r²SCAN, with independent particles predicts that LiTi4O8 [F-43m] has an Im(ñ) of the film at 248 nm of 0.73 and a n (film, λ = 248 nm) of 2.26.
HSE06 hybrid DFT predicts that SrCd<sub>2</sub>O<sub>3</sub> [Immm] has a formation energy from the elements of -1.54 eV atom⁻¹.
r²SCAN+DMFT at 600 K with no U on the anions gives ZrNbN<sub>2</sub> [P4/mmm] (double counting: following, kelvin: 600, wavelength: 450) a band gap in the paramagnetic state (DMFT optics) of 0.0 eV, a 450 nm optical reflectivity within DMFT of 64 %, an α(450 nm) from DMFT of 65.9 per μm, a DMFT optical spectral weight below 0.5 eV relative to band theory of 93 %, an α<sub>sol</sub> (flat metal surface, DMFT) of 17 % and a DMFT luminous transmittance of a 10 nm thick metallic film of 48 %.
r2SCAN meta-GGA predicts that the (102) face of Cs<sub>2</sub>CrO<sub>4</sub> [Pnma] (spin-paired calculation) has an E<sub>surf</sub> of 0.23 J m⁻².